{"compound": "spinel CoFe2O4", "space_group": "Fd-3m", "system": "temperature: 300", "method": "Boltzmann equation in r2SCAN+U", "remark": "without scattering by spins", "κ_l,avg at room temperature from r²SCAN+U [W/(m K)]": 22.31, "minimum over directions of the lattice thermal conductivity κ_l at room temperature from Boltzmann transport using r2SCAN with a Hubbard U correction [W/(m K)]": 22.31, "r2SCAN+U Boltzmann-transport phonon thermal conductivity anisotropy factor (highest/lowest direction) at room temperature": 1.00, "experiment": "thermal conductivity 6.28 W/(m K) (inverse spinel, 298 K, approximate value)"}
{"compound": "FeSbO4", "space_group": "Cmmm", "system": "temperature: 300", "method": "Boltzmann equation in r2SCAN+U", "remark": "without scattering by spins", "κ_l,avg at room temperature from r²SCAN+U [W/(m K)]": 29.44, "minimum over directions of the lattice thermal conductivity κ_l at room temperature from Boltzmann transport using r2SCAN with a Hubbard U correction [W/(m K)]": 18.61, "r2SCAN+U Boltzmann-transport phonon thermal conductivity anisotropy factor (highest/lowest direction) at room temperature": 2.27}
{"compound": "bunsenite (NiO)", "system": "temperature: 300", "method": "Boltzmann equation in r2SCAN+U", "remark": "without scattering by spins", "κ_l,avg at room temperature from r²SCAN+U [W/(m K)]": 42.1, "minimum over directions of the lattice thermal conductivity κ_l at room temperature from Boltzmann transport using r2SCAN with a Hubbard U correction [W/(m K)]": 42.14, "r2SCAN+U Boltzmann-transport phonon thermal conductivity anisotropy factor (highest/lowest direction) at room temperature": 1.00, "experiment": "thermal conductivity 0.4 W/(cm K) (273 K)"}
{"compound": "Zr3Ni34O40", "space_group": "I4/mmm, no. 139", "method": "Boltzmann equation in r2SCAN+U", "remark": "without scattering by spins", "κ_l,avg at room temperature from r²SCAN+U [W/(m K)]": 12.9}
{"compound": "VTiO3", "space_group": "R-3, no. 148", "system": "temperature: 300", "method": "Boltzmann equation in r2SCAN+U", "remark": "without scattering by spins", "κ_l,avg at room temperature from r²SCAN+U [W/(m K)]": 15.81, "minimum over directions of the lattice thermal conductivity κ_l at room temperature from Boltzmann transport using r2SCAN with a Hubbard U correction [W/(m K)]": 14.98, "r2SCAN+U Boltzmann-transport phonon thermal conductivity anisotropy factor (highest/lowest direction) at room temperature": 1.17}
{"compound": "Na2Ni3O5", "space_group": "P-1", "system": "temperature: 300", "method": "Boltzmann equation in r2SCAN+U", "remark": "without scattering by electrons or spins", "κ_l,avg at room temperature from r²SCAN+U [W/(m K)]": 3.84, "minimum over directions of the lattice thermal conductivity κ_l at room temperature from Boltzmann transport using r2SCAN with a Hubbard U correction [W/(m K)]": 3.03, "r2SCAN+U Boltzmann-transport phonon thermal conductivity anisotropy factor (highest/lowest direction) at room temperature": 1.48}
{"compound": "chalcopyrite BeGeN2", "system": "temperature: 300", "method": "Boltzmann equation in r2SCAN+U", "κ_l,avg at room temperature from r²SCAN+U [W/(m K)]": 78.87, "minimum over directions of the lattice thermal conductivity κ_l at room temperature from Boltzmann transport using r2SCAN with a Hubbard U correction [W/(m K)]": 74.20, "r2SCAN+U Boltzmann-transport phonon thermal conductivity anisotropy factor (highest/lowest direction) at room temperature": 1.19, "mean relative phonon linewidth at room temperature (BTE, r2SCAN+U) [%]": 0.20, "wave-like tunneling fraction of the lattice thermal conductivity at room temperature from the Boltzmann transport equation with r2SCAN+U [%]": 0.00}
{"compound": "Al2VO5", "space_group": "C2/c", "system": "temperature: 300", "method": "Boltzmann equation in r2SCAN+U", "remark": "without scattering by spins", "κ_l,avg at room temperature from r²SCAN+U [W/(m K)]": 14.91, "minimum over directions of the lattice thermal conductivity κ_l at room temperature from Boltzmann transport using r2SCAN with a Hubbard U correction [W/(m K)]": 14.43, "r2SCAN+U Boltzmann-transport phonon thermal conductivity anisotropy factor (highest/lowest direction) at room temperature": 1.10}
{"compound": "Mg2TiO4", "space_group": "P4122", "system": "temperature: 300", "method": "Boltzmann equation in r2SCAN+U", "κ_l,avg at room temperature from r²SCAN+U [W/(m K)]": 14.16, "minimum over directions of the lattice thermal conductivity κ_l at room temperature from Boltzmann transport using r2SCAN with a Hubbard U correction [W/(m K)]": 13.96, "r2SCAN+U Boltzmann-transport phonon thermal conductivity anisotropy factor (highest/lowest direction) at room temperature": 1.04, "mean relative phonon linewidth at room temperature (BTE, r2SCAN+U) [%]": 1.49, "wave-like tunneling fraction of the lattice thermal conductivity at room temperature from the Boltzmann transport equation with r2SCAN+U [%]": 5.46}